Simulation summary

1. CoIrHf₃Si₄ (Cm): HSE mean density of states in a window of roughly ±0.2 eV centred on E_F 0.354 states/eV per atom
2. AgBC₄N₄ (P4̄3m), -0.8% uniaxial strain along [001]: LDA (remark: doubtful) harmonic mean of the directional hole effective masses 5.518 mₑ